Compound; System; Theory; Remark; Electric quadrupole interaction constant C_Q(⁶⁷Zn) [MHz]
InGaZnO₄ in the amorphous state; Zn atom (bonded to 4 O at 1.99 to 2.02 Å), non-defective cell, melt-quench realization 7; HSE06 on r²SCAN geometries; "such values missed their lab check; a learned potential made the glass"; 15.1